Simulation summary

PBE0-D3(BJ)/SMD//B3LYP-D4 run on the aqueous cleavage of the Si-N bond of Si(OH)2-NH in the ring Si(OH)2NH(SiH2NH) (a cluster model of silicon nitride) by HF, 3 further explicit waters, etchant at 1 mol/L, direct path with no adduct (remark: this method missed its lab check; ωB97M-V's Si-N barriers are far below those from measured etch rates) finished: Gibbs energy barrier at 25 °C (largest rise from the reactants or any minimum reached first) = 27.6 kJ/mol, log10 of the Eyring rate per bond in s⁻¹ (25 °C, 1 mol/L of etchant) = 8.0
LC-ωPBE-D3(BJ)/SMD//B3LYP-D4 run on the aqueous cleavage of the In-N bond of In(NH2)2(NH3)-NHIn(NH2)2(NH3) (a cluster model of InN) by water, 3 further explicit waters, in pure water, hydrolysis (remark: this method missed its lab check; the metal has fewer neighbors than in many solids, so may react far more easily than its film; the metal may hold too few waters; ωB97M-V's barriers on metals are below measured ones; forms with a further bridge, which can be much lower, were left out) finished: Gibbs energy barrier at 25 °C (largest rise from the reactants or any minimum reached first) = 43.6 kJ/mol, log10 of the Eyring rate per bond in s⁻¹ (25 °C, in pure water) = 5.2
ωB97M-V/C-PCM//B3LYP-D4 run on aqueous SiF3-Ge(SiH3)3 + HF2⁻ reaction (Si–Ge cleavage, SiGe cluster model), 3 further explicit waters, etchant at 1 mol/L, associative path (remark: this method missed its lab check; the vibrations don't confirm a saddle; ωB97M-V's barriers for Ge and SiGe are far above those from measured etch rates) finished: Gibbs energy barrier at 25 °C (largest rise from the reactants or any minimum reached first) = 27.6 kJ/mol, log10 of the Eyring rate per bond in s⁻¹ (25 °C, 1 mol/L of etchant) = 8.0
LC-ωPBE-D3(BJ)/SMD//B3LYP-D4 run on the aqueous oxidation of the Si-H bond of Si(SiH3)2(OH)-H (a cluster model of silicon) by H2O2 with HCl, 3 further explicit waters, etchant at 1 mol/L, its parts already together, multistep oxidation (remark: this method missed its lab check) finished: Gibbs energy barrier at 25 °C (largest rise from the reactants or any minimum reached first) = 118.7 kJ/mol, log10 of the Eyring rate per bond in s⁻¹ (25 °C, 1 mol/L of preassociated etchant) = -8.0
r²SCAN-D4/SMD//B3LYP-D4 run on the aqueous cleavage of the Si-O bond of Si(C6H5)(OH)2-OSiH3 (a cluster model of a low-k film or a silane's monolayer) by HF with H3O⁺, 3 further explicit waters, etchant at 1 mol/L, its parts already together, an alternative to the lowest path found, associative path (remark: this method missed its lab check) finished: Gibbs energy barrier at 25 °C (largest rise from the reactants or any minimum reached first) = 60.0 kJ/mol
r²SCAN-D4/SMD//B3LYP-D4 run on the aqueous cleavage of the Si-H bond of SiH(GeH3)2-H (a cluster model of SiGe) by water (helped by NH3), 3 further explicit waters, etchant at 1 mol/L, associative path (remark: this method missed its lab check; rough, as its top isn't a saddle) finished: Gibbs energy barrier at 25 °C (largest rise from the reactants or any minimum reached first) = 93.4 kJ/mol, log10 of the Eyring rate per bond in s⁻¹ (25 °C, 1 mol/L of etchant) = -3.6
ωB97M-V/C-PCM//B3LYP-D4 run on oxidation of the Ge–Si bond in Ge(SiH3)3-SiH3 (a cluster model of SiGe) by aqueous H2O2 in the presence of NH3, 3 further explicit waters, etchant at 1 mol/L, its parts already together, an alternative to the lowest path found, multistep oxidation (remark: this method missed its lab check; ωB97M-V's barriers for Ge and SiGe are far above those from measured etch rates) finished: Gibbs energy barrier at 25 °C (largest rise from the reactants or any minimum reached first) = 74.7 kJ/mol
ωB97M-V/C-PCM//B3LYP-D4 run on In–O bond cleavage in In(OH)F(H2O)-OIn(OH)2(H2O) (a cluster model of In2O3) by HF together with H3O⁺ in aqueous solution, 3 further explicit waters, etchant at 1 mol/L, its parts already together, a path on which the metal first binds the new group (remark: this method missed its lab check; a structure keeps a stray imaginary mode; the metal has fewer neighbors than in many solids, so may react far more easily than its film; the metal may hold too few waters; ωB97M-V's barriers on metals are below measured ones; forms with a further bridge, which can be much lower, were left out) finished: Gibbs energy barrier at 25 °C (largest rise from the reactants or any minimum reached first) = 48.5 kJ/mol, log10 of the Eyring rate per bond in s⁻¹ (25 °C, 1 mol/L of preassociated etchant) = 4.3
LC-ωPBE-D3(BJ)/SMD//B3LYP-D4 run on the aqueous cleavage of the Si-O bond of Si(OH)3-OC2H5 (a cluster model of deposited SiO2) by OH⁻, 3 further explicit waters, etchant at 1 mol/L, associative path (remark: this method missed its lab check) finished: Gibbs energy barrier at 25 °C (largest rise from the reactants or any minimum reached first) = 50.0 kJ/mol, log10 of the Eyring rate per bond in s⁻¹ (25 °C, 1 mol/L of etchant) = 4.0
ωB97M-V/C-PCM//B3LYP-D4 run on aqueous Ti(OH)F2-OTi(OH)3 + OH⁻ reaction (Ti–O cleavage, TiO2 cluster model), 3 further explicit waters, etchant at 1 mol/L, hydrolysis (remark: this method missed its lab check; the metal has fewer neighbors than in many solids, so may react far more easily than its film; the metal may hold too few waters; ωB97M-V's barriers on metals are below measured ones; forms with a further bridge, which can be much lower, were left out) finished: Gibbs energy barrier at 25 °C (largest rise from the reactants or any minimum reached first) = 47.4 kJ/mol, log10 of the Eyring rate per bond in s⁻¹ (25 °C, 1 mol/L of etchant) = 4.5
DLPNO-CCSD(T)/CBS//B3LYP-D4 plus ωB97M-V/SMD solvation run on HF-induced splitting of In(OH)2(H2O)-AsH2 (InAs model cluster) at its In–As bond under aqueous conditions, 1 further explicit water, etchant at 1 mol/L, a path on which the metal first binds the new group (remark: this method missed its lab check; the metal has fewer neighbors than in many solids, so may react far more easily than its film; the metal may hold too few waters; ωB97M-V's barriers on metals are below measured ones) finished: Gibbs energy barrier at 25 °C (largest rise from the reactants or any minimum reached first) = 109.2 kJ/mol, log10 of the Eyring rate per bond in s⁻¹ (25 °C, 1 mol/L of etchant) = -6.3
ωB97M-V/SMD//B3LYP-D4 run on aqueous Si(OH)2F-OSiH3 + HF2⁻ reaction (Si–O cleavage, SiO2 cluster model), 4 further explicit waters, etchant at 1 mol/L, associative path (remark: this method missed its lab check) finished: Gibbs energy barrier at 25 °C (largest rise from the reactants or any minimum reached first) = 28.9 kJ/mol, log10 of the Eyring rate per bond in s⁻¹ (25 °C, 1 mol/L of etchant) = 7.7, log10 of the second-order Eyring rate constant per bond in L mol⁻¹ s⁻¹ (25 °C, dilute limit) = 7.7
r²SCAN-D4/SMD//B3LYP-D4 run on the aqueous cleavage of the Ti-O bond of Ti(OH)3-OTi(OH)3 (a cluster model of TiO2) by acid hydrolysis with H3O⁺, no further explicit waters, etchant at 1 mol/L, hydrolysis (remark: this method missed its lab check; the metal has fewer neighbors than in many solids, so may react far more easily than its film; the metal may hold too few waters; with so few waters the barrier may be far off; ωB97M-V's barriers on metals are below measured ones; forms with a further bridge, which can be much lower, were left out) finished: Gibbs energy barrier at 25 °C (largest rise from the reactants or any minimum reached first) = 52.7 kJ/mol, log10 of the Eyring rate per bond in s⁻¹ (25 °C, 1 mol/L of etchant) = 3.6
r²SCAN-D4/SMD//B3LYP-D4 run on aqueous cleavage of the Si-P bond of SiH2(OH)-PH2 (a cluster model of phosphorus-doped silicon) by acid hydrolysis with H3O⁺, 3 further explicit waters, etchant at 1 mol/L, direct path with no adduct (remark: this method missed its lab check; probably too high, as the hydronium must stay beside the bond) finished: Gibbs energy barrier at 25 °C (largest rise from the reactants or any minimum reached first) = 63.2 kJ/mol, log10 of the Eyring rate per bond in s⁻¹ (25 °C, 1 mol/L of etchant) = 1.7
r²SCAN-D4/SMD//B3LYP-D4 run on aqueous cleavage of the Zn-O bond of Zn(OH)(H2O)2-OIn(OH)2(H2O) (a cluster model of an oxide of In, Ga, Zn or Sn, such as IGZO or ITO) by water, 3 further explicit waters, in pure water, hydrolysis (remark: this method missed its lab check; the metal has fewer neighbors than in many solids, so may react far more easily than its film; the metal may hold too few waters; ωB97M-V's barriers on metals are below measured ones; forms with a further bridge, which can be much lower, were left out) finished: Gibbs energy barrier at 25 °C (largest rise from the reactants or any minimum reached first) = 38.2 kJ/mol, log10 of the Eyring rate per bond in s⁻¹ (25 °C, in pure water) = 6.1
ωB97M-V/SMD//B3LYP-D4 run on oxidation of the Si-Si bond in the silicon cluster model Si(OH)3-SiH2OH by H2O2 in aqueous solution, 3 further explicit waters, etchant at 1 mol/L, an alternative to the lowest path found, multistep oxidation (remark: this method missed its lab check) finished: Gibbs energy barrier at 25 °C (largest rise from the reactants or any minimum reached first) = 97.0 kJ/mol
r²SCAN-D4/SMD//B3LYP-D4 run on Si–O bond cleavage at SiF2-O in the SiF2O(SiH2O) ring (a cluster model of strained SiO2) by H3PO4 in aqueous solution, 3 further explicit waters, etchant at 1 mol/L, associative path (remark: this method missed its lab check) finished: Gibbs energy barrier at 25 °C (largest rise from the reactants or any minimum reached first) = 47.7 kJ/mol, log10 of the Eyring rate per bond in s⁻¹ (25 °C, 1 mol/L of etchant) = 4.4
ωB97M-V/SMD//B3LYP-D4 run on aqueous-phase Si–Si bond scission by water (aided by H3PO4) in the Si(SiH3)3-SiH3 cluster model of Si, 3 further explicit waters, etchant at 1 mol/L, associative path (remark: this method missed its lab check) finished: Gibbs energy barrier at 25 °C (largest rise from the reactants or any minimum reached first) = 173.4 kJ/mol, log10 of the Eyring rate per bond in s⁻¹ (25 °C, 1 mol/L of etchant) = -17.6, log10 of the second-order Eyring rate constant per bond in L mol⁻¹ s⁻¹ (25 °C, dilute limit) = -17.6
LC-ωPBE-D3(BJ)/SMD//B3LYP-D4 run on aqueous Al(NH2)2(NH3)-NHAl(NH2)2(NH3) + HF2⁻ reaction (Al–N cleavage, AlN cluster model), 3 further explicit waters, etchant at 1 mol/L, a path on which the metal first binds the new group (remark: this method missed its lab check; the metal has fewer neighbors than in many solids, so may react far more easily than its film; the metal may hold too few waters; ωB97M-V's barriers on metals are below measured ones; forms with a further bridge, which can be much lower, were left out) finished: Gibbs energy barrier at 25 °C (largest rise from the reactants or any minimum reached first) = 48.3 kJ/mol, log10 of the Eyring rate per bond in s⁻¹ (25 °C, 1 mol/L of etchant) = 4.3
PBE0-D3(BJ)/SMD//B3LYP-D4 run on the aqueous cleavage of the Si-Ge bond of SiH2(GeH3)-GeH3 (a cluster model of SiGe) by HF with H3O⁺, 3 further explicit waters, etchant at 1 mol/L, its parts already together, an alternative to the lowest path found, associative path (remark: this method missed its lab check; rough, as a constrained structure stands in for a saddle; ωB97M-V's barriers for Ge and SiGe are far above those from measured etch rates) finished: Gibbs energy barrier at 25 °C (largest rise from the reactants or any minimum reached first) = 135.8 kJ/mol
LC-ωPBE-D3(BJ)/SMD//B3LYP-D4 run on neutral Si–O bond hydrolysis in SiF3–OSiH3 (SiO2 cluster model) in water, no further explicit waters, etchant at 1 mol/L, associative path (remark: this method missed its lab check) finished: Gibbs energy barrier at 25 °C (largest rise from the reactants or any minimum reached first) = 109.4 kJ/mol, log10 of the Eyring rate per bond in s⁻¹ (25 °C, in pure water) = -6.4
LC-ωPBE-D3(BJ)/SMD//B3LYP-D4 run on B-O bond-breaking reaction in wet etching of borosilicate glass (modeled as a B(OH)2-OSi(OH)3 cluster) by aqueous OH⁻, no further explicit waters, etchant at 1 mol/L, associative path (remark: this method missed its lab check; with so few waters the barrier may be far off) finished: Gibbs energy barrier at 25 °C (largest rise from the reactants or any minimum reached first) = 59.9 kJ/mol, log10 of the Eyring rate per bond in s⁻¹ (25 °C, 1 mol/L of etchant) = 2.3
ωB97M-V/SMD//B3LYP-D4 run on Zn(OH)(H2O)2-SeH + H2O2 reaction in water (Zn–Se bond oxidation, cluster model of ZnSe), 3 further explicit waters, etchant at 1 mol/L, an alternative to the lowest path found, multistep oxidation (remark: this method missed its lab check; rough, as a constrained structure stands in for a saddle; probably too high, as this functional overestimates saddles with a long O-O bond; the metal has fewer neighbors than in many solids, so may react far more easily than its film; the metal may hold too few waters; ωB97M-V's barriers on metals are below measured ones) finished: Gibbs energy barrier at 25 °C (largest rise from the reactants or any minimum reached first) = 118.7 kJ/mol
ωB97M-V/SMD//B3LYP-D4 run on the aqueous cleavage of the Si-O bond of SiF2-O in the ring SiF2O(SiH2O) (a cluster model of strained SiO2) by HF with H3O⁺, 3 further explicit waters, etchant at 1 mol/L, its parts already together, associative path (remark: this method missed its lab check; rough, as its top isn't a saddle) finished: Gibbs energy barrier at 25 °C (largest rise from the reactants or any minimum reached first) = 33.2 kJ/mol, log10 of the Eyring rate per bond in s⁻¹ (25 °C, 1 mol/L of preassociated etchant) = 7.0